First-principles data

HISS gives Al3MgEu (I-4m2) a density of states within about 0.2 eV of the Fermi level of 0.207 states/eV per atom, a spin polarisation near the Fermi level of -7.20 %, a shear modulus (Hill average) of 43.22 GPa, a Young's modulus (Hill average) of 101.7 GPa, an elastic constant C11 of 90.99 GPa and an elastic constant C12 of 30.90 GPa. DFT (r2SCAN) gives Al2HgTe4 (P-42m) an energy of formation of -0.47 eV/atom. DFT (r2SCAN) predicts that Ti5Co4Pt (P4/mmm) has a calculated band gap of 0.00 eV. HISS gives C4O2S4 (P21/c) (1.5 GPa) a mean electron mass of 1.99 m_e.